Computed values

Crystal & Space group & Case & Theory & Remark & ω_max(Γ) [cm-1] \\
\hline
Al2 As5 Ga2 In1 & I-4m2, tetragonal & -3% uniaxial strain along [110] & DFT-PBEsol & without LO-TO splitting & 380 \\
Mn1 Pt5 & Cmmm, orthorhombic & +1% biaxial strain in the (010) plane & DFT-PBEsol & without LO-TO splitting & 218 \\